## antipolar orthorhombic (Pbca) ZrO2 with Y on 12.5% of the cation sites and compensating vacancies on 3.12% of the O sites, with the dopants clustered on neighbouring sites, no external stress, supercell composition Zr28Y4O62
DFT-PBEsol results
shortest cell edge in the pseudocubic setting: 5.075 Å
intermediate pseudocubic lattice parameter: 5.138 Å
longest pseudocubic axis: 5.240 Å

## amorphous ZrO2 film on amorphous Al2O3, model's only Al atom bonded to six O in the amorphous Al2O3 in a stack
PBEsol on HSE06 geometries results
remark: atoms' shifts narrowly missed their lab check; one small model of the interface; the frozen core made Al's shifts 12% off in test molecules
initial-state ΔEB(Al 2p) relative to the mean EB inside amorphous Al2O3: -0.01 eV

## bare GaAs(110), C atom (bonded to H and 2 C) of intact adsorbed acetylacetone (enol), coverage 0.74 per nm²
r2SCAN ΔSCF on r2SCAN+rVV10 geometries results
remark: its lab check passed, but had no case like this; less sure, as electrons probably drifted into a level that the hole pulls down
C 1s XPS binding energy referred to the vacuum level of the surface before adsorption and calibrated to a single measured peak: 290.05 eV

## 4H-SiC in P6_3mc, calcium substitutional on silicon, most stable configuration of each charge state
DFT-HSE06 results
remark: not checked against measurements
change in defect formation energy at -1.5% volumetric strain under hydrostatic deformation, charge state -2, Fermi level at the VBM: 330 meV
change in defect formation energy at +1.5% volumetric strain under hydrostatic deformation, charge state -2, Fermi level at the VBM: -325 meV
change in defect formation energy at -2% biaxial strain in the (001) plane for charge state -2, with the Fermi level at the VBM: 707 meV
change in defect formation energy at +2% biaxial strain in the (001) plane for charge state -2, with the Fermi level at the VBM: -1094 meV
E_form(ε = -1%) − E_form(ε = 0), uniaxial σ ∥ [100], q = -2, EF = EV, lowest-energy orientation: 35 meV
E_form(ε = +1%) − E_form(ε = 0), uniaxial σ ∥ [100], q = -2, EF = EV, lowest-energy orientation: -255 meV

## amorphous Ga2O3, Ga atom (with a share of the trapped electrons; neighbours O at 1.87 and 1.94 Å; nearest metal Ga at 2.49 Å; 3.2 Å from the defect) at interstitial H (charge -1; as a hydroxyl; nearest metals Ga at 2.4 Å, Ga at 2.4 Å, Ga at 2.8 Å, Ga at 3.2 Å and Ga at 3.4 Å)
LAK ΔSCF on r2SCAN geometries results
remark: not checked against measurements; a learned potential made the glass; metals trap two of the electrons, and in HSE06 such forms are almost never as stable as charge +1; includes a lasting rearrangement of the glass; without the cell's charged background, about 0.2 eV higher per unit of positive charge
Ga 2p core-level binding energy shift relative to the Ga average in the defect-free film: 0.11 eV

## zinc blende AlSb, beryllium substitutional on aluminum, q = -1
DFT-HSE06 results
d(Be–Sb) for the 4 closest Sb atoms: 2.49 Å
Be–Sb bond-stretching stiffness for each of the 4 Sb atoms closest to Be: 3.4 eV/Å²

## gas-phase ligand exchange Ti(N(CH3)2)4 + Si2H6 → TiH(N(CH3)2)3 + CH3N(CH3)SiH2SiH3
PBE0-D3(BJ)//ωB97X-D3(BJ) results
remark: not checked against measurements
298 K reaction enthalpy: 58.5 kJ/mol

## Re⁺ production in the gas phase through e⁻ + ReS → Re⁺ + S + 2e⁻
B2GP-PLYP-D3(BJ)//ωB97X-D3(BJ) results
remark: not checked against measurements; a ground state's spin is unsure
thermodynamic threshold (T = 0 K): 11.61 eV

## amorphous indium gallium zinc oxide with an atomic ratio of In:Ga:Zn = 3:1:2, O atom (bonded to 2 In, 1 Ga and 1 Zn; 2.67 Å from the defect) at interstitial H (charge -1; as H on metal; nearest metals Zn at 1.7 Å, Zn at 1.7 Å, In at 3.0 Å, In at 3.2 Å and Ga at 3.3 Å)
DFT-r2SCAN results
remark: such values missed their lab check; a learned potential made the glass; the structure isn't a minimum in HSE06; usually not the lowest form at this charge; includes a lasting rearrangement of the glass
¹⁷O quadrupole coupling constant (C_Q): 3.60 MHz
asymmetry parameter η of the electric field gradient tensor: 0.30

## the gas-phase dissociative electron attachment e⁻ + SnH2(NMe3) → SnH(NMe3) + H⁻
ωB97M-V//ωB97X-D3(BJ) results
remark: not checked against measurements
thermodynamic threshold (T = 0 K): 2.03 eV

## TiSi2 in Fddd, interstitial Sn
optB86b-vdW on r2SCAN geometries results
remark: not checked against measurements; it pushes an atom of Si off its site
dissolution energy of Sn, referenced to bulk Sn: 3.54 eV

## ruthenium silicide RuSi in Pm-3m, mode I cleavage on (110), cleavage across an interplanar gap of 2.06 Å, exposing Ru and Si atoms on each side
DFT-r2SCAN results
rigid decohesion energy at an opening of 0.15 Å: 0.166 J/m2
rigid decohesion energy at an opening of 0.3 Å: 0.551 J/m2
rigid decohesion energy at an opening of 0.37 Å: 0.765 J/m2
rigid decohesion energy at an opening of 0.45 Å: 1.011 J/m2
rigid decohesion energy at an opening of 0.6 Å: 1.435 J/m2
rigid decohesion energy at an opening of 0.8 Å: 1.907 J/m2